{"formula": "monoclinic HfO₂", "case": "Si(Hf)-V(O) complex, lowest formation energy configuration for each q", "xc": "DFT-r2SCAN", "remark": "not checked against measurements", "lowest principal value of the elastic dipole (positive if it expands the crystal) (charge 0) [eV]": -0.2, "middle principal value of the elastic dipole (positive if it expands the crystal) (charge 0) [eV]": 2.6, "highest principal value of the elastic dipole (positive if it expands the crystal) (charge 0) [eV]": 5.9}